Pr4Re6O19 [I23] by r²SCAN, with independent particles => imaginary refractive index k of the film at 365 nm 0.25, refractive index n of the film at 365 nm 2.78
Al2Zn [P-3m1] by r²SCAN+D4, with independent particles => imaginary refractive index k of the film at 365 nm 4.57, refractive index n of the film at 365 nm 0.69
YAu3Ga2 [C2/m] by r²SCAN, with independent particles => imaginary refractive index k of the film at 365 nm 2.61, refractive index n of the film at 365 nm 1.83
VCa2O3 [P-3m1] by r²SCAN with the gap of HSE06, with independent particles => imaginary refractive index k of the film at 365 nm 0.08, refractive index n of the film at 365 nm 2.48